First-principles data

Ni2Se3 (R-3m, No. 166) | SevenNet-l3i5 (machine-learned potential) (remark: doubtful: it includes the strain energy of another functional's geometry) | heat of formation: -0.2 eV/atom
Fe2CoPt3Ni2 (R3m) | PET-OMat-S (machine-learned potential) | cell volume per atom: 13 Å³ per atom